DFT results

Compound, Space group, Case, Functional, Remark, Result
amorphous InGaZnO4 (cooled at 270 K/ps), -, "Ga atom (bonded to 5 O; 3.51 Å from the defect) at an O vacancy with one H 3.5 Å away (charge -1; as H on metal; the missing O was bonded to 1 In and 3 Zn; the metals nearest to the vacant site are In at 1.6 Å, In at 1.8 Å, Zn at 2.0 Å, Zn at 3.6 Å and In at 3.9 Å)", LAK on r2SCAN geometries, "such values missed their lab check; a learned potential made the glass; metals trap two of the electrons, and in HSE06 such forms are almost never as stable as charge +1; includes a lasting rearrangement of the glass", quadrupole coupling C_Q of ⁷¹Ga -17.5 MHz
Fe, Im-3m, "in shear on (110) along [001], other stresses relaxed", DFT-PBEsol, past the first instability in PBEsol, volume change (at 24.5% shear strain) 4.3 %; volume change (at 28% shear strain) 5.1 %; volume change (at 31.5% shear strain) 6.0 %; volume change (at 35% shear strain) 6.8 %
polar orthorhombic (Pca21) HfO2 with Sc on 6.25% of the cation sites and compensating vacancies on 1.56% of the O sites, -, "clamped to the polar phase's (111) plane at +2% biaxial strain, in its own lowest orientation, one quasi-random Hf30Sc2O63 cell", r2SCAN+rVV10, not checked against measurements, energy relative to the polar Pca21 film 0.0 meV per formula unit
reaction Al(N(CH3)2)(iPr-amd)* → Al(N(CH3)2)* + iPr-amd* on Al-terminated Ni2Al3(10-11), -, "iPr-amd: N,N'-diisopropylacetamidinate", harmonic transition-state theory on optB88-vdW//rev-vdW-DF2, the same calculation in rev-vdW-DF2 missed its lab check on barriers; a much lower path may exist; DFT didn't follow the whole path, "log10 of the forward rate constant in s⁻¹ (200 °C) -3.7; log10 of the forward rate constant in s⁻¹ (300 °C) -0.8; log10 of the forward rate constant in s⁻¹ (400 °C) 1.2; log10 of the backward rate constant in s⁻¹ (300 °C, per site at unit coverages) -2.1"
α-cristobalite SiO2(101) with 4.9 single silanols per nm², -, "band of the O-H stretch of hydrogen-bonded OH bonded to Si (2 modes per cell) at the reacting site before the step Hf-O-H* + InMe3 → Hf-O-InMe2* + CH4 (earlier: HfCl4 binds at O-H and loses Cl as HCl, then H2O replaces the grafted group's Cl with OH, releasing HCl (three times)), 1.6 nm² cell", DFT-PBEsol, -, mean length of the stretching bonds 1.004 Å
bulk FeF3, R-3c, etch reaction FeF3(s) + 3 CH4(g) → Fe(CH3)3(g) + 3 HF(g), RPBE//r2SCAN+rVV10, only r2SCAN+rVV10 has a lab check's verdict, overall reaction energy per atom removed 5.45 eV
alpha-quartz GeO2, -, Ge-site Au (AuGe), DFT (r2SCAN), the spin is unsure, "local moment on the Au atom (charge +3, in its PAW sphere) -0.02 μB; local moment on the Au atom (charge 0, in its PAW sphere) 0.26 μB"
amorphous Ga-Zn-O with Ga:Zn = 5:1, -, "Ga atom (with a share of the trapped electrons; neighbours O at 1.86, 1.90 and 1.95 Å; nearest metal Ga at 2.46 Å; 1.48 Å from the defect) at an O vacancy with one H 2.1 Å away (charge -1; as H on metal; the missing O was bonded to 3 Ga; the metals nearest to the vacant site are Ga at 1.5 Å, Ga at 1.7 Å, Ga at 2.5 Å, Ga at 3.5 Å and Zn at 3.5 Å)", LAK on r2SCAN geometries, "such values missed their lab check; a learned potential made the glass; metals trap two of the electrons; the sign means little, as η is near 1", quadrupole coupling C_Q of ⁷¹Ga 19.5 MHz; field-gradient asymmetry η 0.96
monolayer CuGaP2S6 with a CuInP2S6-type structure, -, "relaxed from a polar start, dipole pointing up", HSE06 on r2SCAN+rVV10 geometries, not checked against measurements; another form is lower than the polar one, out-of-plane 2D polarization (positive upward) 4.24 pC/m; electrostatic potential step (vacuum above minus below) 0.479 V
aqueous etching reaction in which HF acts with H3PO4 to split the Si–N bond of Si(NH2)3-N(SiH3)2 (a model cluster for Si3N4), -, "associative mechanism, 3 additional explicit waters, preformed etchant complex at 1 mol/L", PBE0-D3(BJ)/SMD//B3LYP-D4, "this method missed its lab check; probably overstates the barrier, as another protonated group would leave first; rough, as its top isn't a saddle; ωB97M-V's Si-N barriers are far below those from measured etch rates", "Gibbs energy barrier at 25 °C (largest rise from the reactants or any minimum reached first) 112.7 kJ/mol; log10 of the Eyring rate per bond in s⁻¹ (25 °C, 1 mol/L of preassociated etchant) -7.0"
non-crystalline In–Ga–Zn oxide with [In]:[Ga]:[Zn] = 3:1:1, -, "H atom (of a hydroxyl; nearest O at 1.015 and 1.59 Å; its O has Ga at 1.93 Å (which has 4 O), Zn at 2.08 Å (5 O), In at 2.22 Å (6 O)) at interstitial H (charge -1; as a hydroxyl; nearest metals Ga at 2.4 Å, Zn at 2.5 Å, In at 2.6 Å, In at 2.8 Å and In at 2.9 Å)", DFT (r2SCAN), "such values missed their lab check, which had only other elements; a learned potential made the glass; it may ionize in a larger cell; metals trap two of the electrons, and in HSE06 such forms are almost never as stable as charge +1; includes a lasting rearrangement of the glass", quadrupole coupling C_Q of ²H 0.159 MHz; field-gradient asymmetry η 0.07
theta-Al2O3, C2/m, "F–Mg complex (FO–MgAl), lowest-energy structure taken separately for each charge", DD-r2SCAN, not checked against measurements, "lowest principal value of the elastic dipole (positive if it expands the crystal) (charge -2, Fermi level at the valence band top) 7.7 eV; middle principal value of the elastic dipole (positive if it expands the crystal) (charge -2, Fermi level at the valence band top) 13.8 eV; highest principal value of the elastic dipole (positive if it expands the crystal) (charge -2, Fermi level at the valence band top) 20.3 eV"
2H-MoSe2, -, "interstitial Li atom (Li_i), atoms exchanged with reservoirs of the pure elements", hybrid DFT (HSE06), a lower state may be missing; not checked against measurements, formation energy with Fermi level in mid gap -0.74 eV; most stable charge with Fermi level in mid gap 1 e; formation energy with Fermi level at valence band top (charge +1) -1.45 eV
uncovered (110) face of tungsten, -, "band of the umbrella of CH3 bonded to Si and W (mixed with the antisymmetric deformation of CH3 bonded to Si and W; 2 modes per cell) at the reacting site after the step SiMe3(NMe2) → SiMe3* + NMe2*, A_cell = 1.1 nm²", r2SCAN+rVV10, such values missed their lab check in r2SCAN+rVV10; the product may have lower forms, harmonic wavenumber (intensity-weighted mean) 1338 cm-1; harmonic wavenumber with D in place of H 1006 cm-1
transition state of the gas-phase oxidative addition Ir(Me-amd)(CO) + H2O → IrH(Me-amd)(OH)(CO), -, "singlet path; Me-amd: N,N'-dimethylacetamidinate", ωB97X-D3(BJ), -, O-H distance (breaking bond) 1.39 Å; O-H Mayer bond order (breaking bond) 0.33; Ir-O distance (forming bond) 2.09 Å; Ir-O Mayer bond order (forming bond) 0.61; Ir-H distance (forming bond) 1.61 Å; Ir-H Mayer bond order (forming bond) 0.73
outward diffusion of H at the Ni-terminated δ-Ni2Si(100) surface, -, "axes b < a < c, the most weakly bound atom of an adsorbed layer of 9.6 H atoms/nm² (5 per cell), with the others left on the surface, from its most stable site 2.15 to 4.3 Å deep to that up to 2.15 Å deep", r2SCAN+rVV10 on rescaled rev-vdW-DF2 geometries, "not checked against measurements; not the effective barrier, as the route passes a lower minimum that would trap the atom", energy of the saddle point relative to the starting site (without zero-point energy) 0.42 eV
amorphous In-Ga-Zn oxide (In:Ga:Zn = 2:1:2), -, "O atom (bonded to 3 In and 1 Zn; 2.97 Å from the defect) at interstitial H (charge +1; as a hydroxyl; nearest metals Zn at 2.4 Å, Zn at 2.4 Å, In at 2.5 Å, In at 2.6 Å and Ga at 2.7 Å)", DFT (r2SCAN), "not checked against measurements; a learned potential made the glass; without the cell's charged background, about 0.2 eV higher per unit of positive charge; with the core hole its sign may differ", initial-state O 1s binding-energy shift (relative to its element's mean in the defect-free film) 0.31 eV; initial-state O 1s binding-energy shift (relative to the same atom without the defect) 0.27 eV
Hf(CpH)Cl adsorbed on Hf/N-terminated HfN(100), -, -, rev-vdW-DF2, -, net Bader charge on the adsorbate -0.45 e; work function change on adsorption (one adsorbate per 1.03 nm²) 0.79 eV; highest harmonic wavenumber of the adsorbate 3138 cm-1
HfF4(100) surface, -, "ligand transfer F* + Zn(C2H5)2 → C2H5* + ZnF(C2H5), which hands C2H5 to a top Hf atom (originally bonded to 6 F), A = 1.52 nm² per surface cell", r2SCAN+rVV10, this method missed its lab check on barriers; a higher saddle may lie on the way; the barrier may be largely the molecule's release from another site, "activation barrier (from the adsorbed state) 0.10 eV; transition-state energy (relative to the separated reactants) -0.78 eV; reverse barrier (from the adsorbed products) 0.37 eV; overall barrier (largest rise from any state to a later one, desorption included) 2.01 eV"
"a-SiOₓ (x = 1.75, Si40O70 model)", -, "reaction Si-Si + HBr → Si-Br + H-Si of one molecule with one Si-Si bond, reaction at the bond whose TS lies lowest of those examined", r2SCAN+rVV10, "barely checked against measurements; the glass is a bond-switching model; probably about 0.2 eV too low, to judge by coupled cluster on molecules", activation barrier (from the molecule's lowest state beside the bond) 1.18 eV
Al(CH3) adsorbed on Al-terminated Al3Ta(110) precovered with 17.2 Al per nm², -, 1.4 nm² cell, rev-vdW-DF2, -, net Bader charge on the adsorbate 0.06 e; work function change on adsorption -0.07 eV; highest harmonic wavenumber of the adsorbate 3018 cm-1
LaCl3(10-10) surface, -, "reaction La* + Cl* + HBr(g) → LaBr* + HCl(g) at a top La atom (originally bonded to 8 Cl), A = 1.96 nm² per surface cell", rev-vdW-DF2//r2SCAN+rVV10, not checked against measurements, reaction energy of the ligand's uptake -0.07 eV
"Be-doped BAs (F-43m, 5.7×10²⁰ cm⁻³, 1.56% of B sites substituted)", -, "neutral dopants on a regular lattice, r2SCAN cell of the dopant-free crystal, SOC off", HSE06 on r2SCAN geometries, not checked against measurements, Fermi level below the valence band edge (undoped host with as many holes in rigid bands) 0.248 eV; density of states at the Fermi level (undoped host with as many holes in rigid bands) 3.6e+21 per eV per cm³
orthorhombic Hf0.5Zr0.5O2 sandwiched between two TiN(111) electrodes, -, N atom (bonded to 6 Ti at 2.06 to 2.13 Å; 3.0 Å from the defect's centre; 1.2 Å into the electrode from the electrode's outer plane that the polarization points towards) at O on N's site (1.2 Å into the electrode from the electrode's outer plane that the polarization points towards) in a stack, LAK ΔSCF on r2SCAN geometries, atoms' shifts narrowly missed their lab check; one small model of the interface; the stack's own moments are left out, core-level N 1s binding-energy shift (relative to the same atom without the defect) 0.15 eV